Calculated properties

## the reaction H2* → 2 H* on Al-terminated Al3Ta(110) precovered with 6.5 I per nm², 1.4 nm² cell
harmonic transition-state theory on optB88-vdW//rev-vdW-DF2 results
remark: the same calculation in rev-vdW-DF2 missed its lab check on clean surfaces' barriers; the layer has a lower arrangement that the search missed; the layer rearranges into a higher form than its reference, and a lower one may exist; the saddle is mainly another motion than the bond's breaking
log10 of the rate constant of the forward reaction in s⁻¹ at 200 °C: 1.7
log10 of the rate constant of the forward reaction in s⁻¹ at 300 °C: 3.2
log10 of the rate constant of the forward reaction in s⁻¹ at 400 °C: 4.2
log10 of the reactive sticking probability at 300 °C, assuming no blocking by the layer: -8.4

## amorphous GeSe2, reaction Ge-Se + HCl → Ge-Cl + H-Se of one molecule with one Ge-Se bond, at one 2.35 Å bond picked as typical, with the attacked Ge bonded to 4 Se, and the leaving Se to 2 Ge at an angle of 107° to the bond
rev-vdW-DF2 on r2SCAN+rVV10 geometries results
remark: not checked against measurements; a learned potential made the glass
energy of the unreacted molecule adjacent to the bond vs. the isolated molecule and guest-free glass: 0.27 eV

## transition state in the aqueous cleavage of the Ge-Ge bond of GeH2(GeH3)-GeH3 (a cluster model of germanium) by HF, 1 further explicit water, etchant at 1 mol/L, direct path with no adduct; at this point: Ge-F forms, Ge-Ge breaks and H transfer
ωB97M-V/SMD//B3LYP-D4 results
Wiberg index of the scissile Ge–Ge bond to the leaving group: 0.40
IAO atomic charge at the Ge centre: 0.39 e
intrinsic atomic orbital (IAO) charge of the departing germanium: 0.50 e
Ge-F WBO (bond being formed): 0.06

## AlSb (F-43m) with Zn on 6.25% of the Al sites (1.1×10²¹ cm⁻³), periodic array of neutral dopants, at the undoped r2SCAN+rVV10 lattice, no spin-orbit coupling
TASK on r2SCAN geometries results
remark: not checked against measurements
p/NA: 1

## the reaction SiF4* → SiF3* + F* on Si-terminated tetragonal WSi2(112) precovered with 14.5 Si per nm², 1.24 nm² cell
RPBE//rev-vdW-DF2 results
remark: not checked against measurements; an adsorbed state may be short-lived; the surface itself rearranges; the search may have missed a lower arrangement of the layer
reaction energy at infinite separation of the adsorbed species: -0.84 eV

## aqueous etching of the Si-Si bond of an edge SiF₂-Si on a ten-atom silicon cage capped with H (a cluster model of a (100) silicon face) by neutral HF with H₃O⁺, 3 further explicit waters, etchant at 1 mol/L, its parts already together, associative path
PBE0-D3(BJ)/SMD//B3LYP-D4 results
remark: this method missed its lab check; the change with temperature is unreliable; B3LYP-D4 and ωB97M-V disagree, so the saddle may be misplaced
log10 of the pseudo-first-order Eyring rate constant per bond in s⁻¹ at 80 °C and 1 mol/L preassociated etchant: -4.3

## m-ZrO₂, La at the Zr position neighboring a vacant O site (LaZr–VO), in its lowest form at each charge
DD-r2SCAN results
remark: not checked against measurements
V_rel (q = 0): 7.6 Å³

## surface-hydroxylated α-Al₂O₃(11̄02) with both non-bridging (4.1 nm⁻²) and bridging (4.1 nm⁻²) OH, band of the bend of OH bonded to Al and Hf (the lower in wavenumber of 2 such; one mode per cell) at the reacting site after the step O-H* + HfCl4 → O-HfCl3* + HCl, 1.2 nm² cell
r2SCAN+rVV10 results
remark: such values missed their lab check in r2SCAN+rVV10; the product may have lower forms
harmonic vibrational frequency: 853 cm^-1

## InGaZnO₄ glass, one Kr atom
transition-state theory on r2SCAN on r2SCAN+rVV10 geometries results
remark: not checked against measurements; a learned potential made the glass; uncertain by an order of magnitude or more; a real film may be far more permeable; in some cells a lower path may be missing, or the gas only turns or shifts at the saddle, or one of the path's saddles is unconfirmed, so the barrier may be too low
dilute-gas permeability at 25 °C (log10 of the value in mol/(m s Pa), median of 5 cells): -101.2
dilute-gas permeability at 200 °C (log10 of the value in mol/(m s Pa), median of 5 cells): -69.2
dilute-gas permeability at 400 °C (log10 of the value in mol/(m s Pa), median of 5 cells): -52.9

## HfSiO4 in I41/amd, F on O's site next to N on O's site, charge +1, spin 1/2, about Cs symmetry, nucleus: O with 1 Si at 1.63 Å and 2 Hf at 2.11 to 2.29 Å, 2.76 Å from the atom with the most spin, mean of 2 alike
r2SCAN on HSE06 geometries results
remark: in a test radical the isotropic part was over 25% off the all-electron value
Fermi contact hyperfine coupling a_iso of ¹⁷O: -11.7 MHz
¹⁷O dipolar hyperfine coupling T (A∥ = a_iso + 2T): -5.12 MHz

## ligand redistribution Hf(CH₃O)₂(CH₃)₂(g) + Al(CH₃)₃(g) → Hf(CH₃O)(CH₃)₃(g) + Al(CH₃O)(CH₃)₂(g)
PBE0-D3(BJ)//ωB97X-D3(BJ) results
remark: not checked against measurements
heat of reaction ΔH at 298 K: 49.5 kJ/mol

## Ir(CH₂CHCH₂)₃(ads) → Ir(CH₂CHCH₂)₂(CH₂CCH₂)(ads) + H(ads) on Ir(211) at a CO precoverage of 7.7 nm⁻², 1.82 nm² cell
r2SCAN+rVV10//rev-vdW-DF2 results
remark: the same calculation in rev-vdW-DF2 missed its lab check on clean surfaces' barriers
activation barrier relative to the adsorbed reactant: 0.84 eV
transition-state destabilisation relative to the clean surface, both energies referenced to the gas (positive = less stable): 2.86 eV